Within r²SCAN+D3(BJ), Zr4S3OH4Br4 in R3m is found to have an enthalpy of formation of -1.6 eV atom⁻¹.
Within r²SCAN+rVV10, Ni3AuInBi in P3m1 is found to have an enthalpy of formation of 0.1 eV atom⁻¹.
Within HSE, the Hf-Zr-Mn-Zn compound Hf4Zr2MnZn5 in Cm (remark: doubtful: it includes the strain energy of another functional's geometry) is found to have an enthalpy of formation of -0.1 eV atom⁻¹.
LuPo in Fm-3m was studied in OFR2 (remark: doubtful: it includes the strain energy of another functional's geometry), where its enthalpy of formation equals -0.8 eV atom⁻¹.
Sr4Cu4SbAs3 in I4mm was studied in HSE (remark: doubtful: it includes the strain energy of another functional's geometry), where its enthalpy of formation equals -0.8 eV atom⁻¹.
Ga3NPSb in Imm2 was studied in r²SCAN+D3(BJ)-ATM, where its enthalpy of formation equals -0.1 eV atom⁻¹.
Within GGA-PBEsol, Zr5Ti3Cd4Au4 in Pm is found to have an enthalpy of formation of -0.3 eV atom⁻¹.
A sheet of WMo4S10 in Cm (1 layer) was studied in r²SCAN+D3(BJ), where its enthalpy of formation equals -1.0 eV atom⁻¹.